First-principles data

## freestanding (-111)-oriented monoclinic ZrO2 (P21/c) thin film with a thickness of 6 cation layers, no adsorbates, 1 Sn_Zr per 44 Å² supercell, dopants in the outermost cation plane
r2SCAN on r2SCAN+rVV10 geometries results
remark: not checked against measurements
solution energy (taking up rutile SnO2 and giving off monoclinic ZrO2): 0.241 eV per Sn
vacuum-level step change ΔΔE_vac (doped minus undoped, dopant side minus opposite side): 0.06 eV